First-principles data

Compound & Space group & System & Theory & Remark & Result \\
\hline
m-zirconia & - & F substituting for O adjacent to N substituting for O, charge +1, spin 1/2, on the O site with 3 Zr at a mean 2.09 Å and the O site with 3 Zr at a mean 2.09 Å, about C1 symmetry, nucleus: O with 3 Zr at 2.04 to 2.18 Å, 2.73 Å from the atom with the most spin & r2SCAN on HSE06 geometries & this charge is never the stable one & net spin within the atom's Voronoi cell 0.042 electrons \\
4H-silicon carbide & - & Ir substituting for Si, 4H polytype, charge 0, spin 1/2, on the hexagonal site of Si, about Cs symmetry, nucleus: Ir with 4 C at 1.99 to 2.05 Å, part of the defect and with the most spin & PBEsol on HSE06 geometries & - & net spin within the atom's Voronoi cell 0.319 electrons \\
monoclinic hafnium oxide & - & Lu substituting for Hf adjacent to Sc substituting for Hf, charge -1, spin 1/2, about C1 symmetry, nucleus: O with 3 Hf at 2.04 to 2.19 Å, 2.71 Å from the atom with the most spin & r2SCAN on HSE06 geometries & this charge is never the stable one & net spin within the atom's Voronoi cell 0.064 electrons \\
zinc-blende Si0.5Ge0.5 & - & Nb substituting for Si, an ordered alloy, charge -1, spin 1, about Td symmetry, nucleus: Si with 4 Ge at 2.40 Å, 6.79 Å from the atom with the most spin, mean of 12 alike, the lower in isotropic coupling's size of 2 such & DFT-HSE06 & - & net spin within the atom's Voronoi cell 0.000 electrons \\
beta-silicon nitride & P63/m & Ag substituting for Si, charge 0, spin 3/2, about Cs symmetry, nucleus: Si with 4 N at 1.72 to 1.73 Å, 1.73 Å from the atom with the most spin, the lower in axial coupling's size of 2 such & PBEsol on HSE06 geometries & - & net spin within the atom's Voronoi cell 0.009 electrons \\
zircon (ZrSiO4) & - & Al substituting for Si adjacent to interstitial H, charge +1, spin 1/2, about C1 symmetry, nucleus: O with 1 Si at 1.63 Å and 2 Zr at 2.12 to 2.33 Å, 2.85 Å from the atom with the most spin & r2SCAN on HSE06 geometries & - & net spin within the atom's Voronoi cell 0.032 electrons \\
indium phosphide & - & N substituting for P adjacent to interstitial H, charge 0, spin 1/2, about C3v symmetry, nucleus: P with 4 In at 2.55 to 2.56 Å, 6.34 Å from the atom with the most spin, mean of 3 alike & DFT-HSE06 & - & net spin within the atom's Voronoi cell 0.016 electrons; l = 0 projected spin population in the atom's PAW sphere 0.003 electrons; p-orbital spin population in the atom's PAW sphere 0.008 electrons \\
silicon & - & substitutional Se adjacent to substitutional Te, charge +1, spin 1/2, about C3v symmetry, nucleus: Si with 3 Si at 2.33 to 2.34 Å and 1 Se at 2.41 Å, with the most spin, mean of 3 alike & DD-PBE0 on HSE06 geometries & probably depends on the cell's size; sensitive to the k-mesh & net spin within the atom's Voronoi cell 0.091 electrons \\
gallium phosphide & - & Zn substituting for Ga adjacent to Zn substituting for Ga, charge -1, spin 1/2, about C2v symmetry, nucleus: P with 3 Ga at 2.34 to 2.36 Å and 1 Zn at 2.39 Å, 3.82 Å from the atom with the most spin, mean of 2 alike & r2SCAN on HSE06 geometries & probably depends on the cell's size & net spin within the atom's Voronoi cell 0.082 electrons \\
rutile germanium dioxide & - & Cr substituting for Ge, charge -1, spin 3/2, about D2h symmetry, nucleus: Cr with 6 O at 1.94 to 1.97 Å, part of the defect and with the most spin & r2SCAN on HSE06 geometries & - & net spin within the atom's Voronoi cell 2.765 electrons \\
sinoite (disilicon dinitride oxide) & - & Sc substituting for Si, charge 0, spin 1/2, about C1 symmetry, nucleus: Sc with 1 O at 1.87 Å and 4 N at 1.98 to 2.86 Å, part of the defect, 2.19 Å from the atom with the most spin & DD-PBE0 on HSE06 geometries & - & net spin within the atom's Voronoi cell -0.007 electrons \\
hafnon (hafnium silicate) & - & Ti substituting for Hf, charge -1, spin 1/2, about D2d symmetry, nucleus: Si with 4 O at 1.61 to 1.63 Å, 3.6 Å from the atom with the most spin, mean of 4 alike & DD-PBE0 on HSE06 geometries & - & net spin within the atom's Voronoi cell 0.002 electrons \\